Calculations on the SeCl⁺ + CF3 + 2e⁻ channel in electron ionization of gas-phase Se(CF3)Cl with CCSD(T)//ωB97X-D3(BJ) (remark: not checked against measurements) yield a thermodynamic energy threshold E_thr at 0 K of 11.86 eV. With scalar-relativistic PBE0, we obtain for the Ta + Re system (two neutral atoms in free space) (lowest state found, referenced to the free atoms) (remark: not checked against measurements) a pair interaction energy at an interatomic distance of 1 Å of 262.8 eV. With HISS, we obtain for Fe(C) in diamond (C) (spin magnetic moments of 1 and 0 μB in charge states +1 and 0, respectively) an offset ΔQ of the potential energy curve minima for charge states +1 and 0 of 0.19 amu^½ Å and a maximum atomic displacement between charge states +1 and 0 of 0.02 angstrom. Calculations on the reaction RuCpEt(CO)2 → Ru(C5H5)Et(CO)* + CO* (RuCpEt(CO)2 = dicarbonyl(cyclopentadienyl)(ethyl)ruthenium) at a full inhibitor layer of acetic acid (bound by AcOH → C2H3O2* + ½ H2; 7.6 per nm²) on bare Ru(0001) (1.57 nm² cell) with r²SCAN+rVV10 (remark: not checked against measurements; a surface atom is drawn up, over an unknown barrier; the top may be a constrained point on the way into the layer) yield an ETS − E(separated reactants) of 4.89 eV and a ΔETS, inhibited minus uninhibited surface, each at its best site of 8.06 eV. Calculations on the [11-2]-oriented open step edge on the (111) face of Rh [Fm-3m] (vicinal (243), 8.0 Å terraces, step height 1 ML, no reconstruction, avg. over Rh sites with CN = 9 for r_cut = 3.20 Å) with PBEsol yield an atomic shift from the bulk-truncated position perpendicular to the vicinal plane (positive toward the vacuum) of -0.05 angstrom, an average relative bond-length change Δd/d_bulk of -0.9 % and an occupied d-band center relative to the Fermi level of -2.61 eV. Calculations on an adlayer of Me-amd on Al/Co-terminated CoAl(110) (1.6 nm² cell, Me-amd: N,N'-dimethylacetamidinate) with r²SCAN+rVV10//rev-vdW-DF2 (remark: not checked against measurements; at best metastable in rev-vdW-DF2; a forced packing, past saturation; the program warned about an electronic state; the slab's lower magnetic state isn't used) yield an integral formation energy per adsorbate at 5.0 nm⁻² coverage, vs. CH4(g), NH3(g) and H2(g) of 5.17 eV. Calculations on the reaction step c-C5H5* → CHCHCHCHCH* over Ni(111) with harmonic transition-state theory on r²SCAN+rVV10//rev-vdW-DF2 (remark: the same calculation in rev-vdW-DF2 missed its lab check on barriers) yield a lg(k_fwd/s⁻¹) at 200 °C of 3.6, a lg(k_fwd/s⁻¹) at 300 °C of 5.1, a lg(k_fwd/s⁻¹) at 400 °C of 6.3 and a base-10 logarithm of the reverse reaction rate constant in s⁻¹ at 300 °C of 9.0. With ωB97M-V//ωB97X-D3(BJ), we obtain for gaseous SiMe(SiH3) (name: methyl(silyl)silicon) (remark: not checked against measurements) a vertical ionization potential of 8.19 eV, an adiabatic ionisation potential (AIP) of 7.67 eV, an electron affinity at the fixed neutral geometry of 1.00 eV, an AEA of 1.20 eV and an anion vertical detachment energy of 1.30 eV. Calculations on Hf(NO3)4 adsorbed on AlN(0001) with a mixed 3:1 NH2:NH3 termination, one group on every top Al atom (1.00 nm² supercell) with transition-state theory on ωB97M-V//r²SCAN+rVV10 (remark: not checked against measurements; the adsorbed molecule has a nearly broken bond; the polar slab has an unscreened field) yield an Ea(molecular desorption, 250 °C) in the Arrhenius rate law of 0.87 eV, a log10[k_des,mol (s⁻¹)] at 150 °C of 9.4, a log10[k_des,mol (s⁻¹)] at 250 °C of 11.4 and a log10[k_des,mol (s⁻¹)] at 350 °C of 12.8. With HSE06 on r²SCAN+rVV10 geometries, we obtain for yttrium-substituted ZrO2 in the ferroelectric o-phase (Pca21) with a cation doping level of 6.25%, a compensating vacancy concentration of 1.56% of O sites and sequential dopant filling of adjacent (001) cation layers (free of stress, Zr30Y2O63 per cell, coherent 180° polarization switching through the tetragonal (t) phase) a calculated electronic band gap (at the transition state) of 5.37 eV. With r²SCAN, we obtain for an O atom (bonded to 2 In and 2 Zn; 2.99 Å from the defect) at interstitial H (charge -1; as a hydroxyl; nearest metals In at 2.6 Å, In at 2.7 Å, Zn at 2.8 Å, Ga at 2.8 Å and Zn at 3.2 Å) in amorphous mixed oxide of indium, gallium and zinc in the atomic proportions 2:1:1 (remark: such values missed their lab check; a learned potential made the glass; it may ionize in a larger cell; metals trap two of the electrons, and in HSE06 such forms are almost never as stable as charge +1) a ¹⁷O C_Q of 1.93 MHz and an electric field gradient asymmetry parameter of 0.47. With PBEsol on HSE06 geometries, we obtain for the B(Si)–Au(Si) pair in Si (charge 0, spin 1, about C1 symmetry, nucleus: Si with 4 Si at 2.35 to 2.39 Å, 3.6 Å from the atom with the most spin, mean of 2 alike) (remark: the ground state is unsure) a local spin population from Voronoi analysis of 0.044 electrons.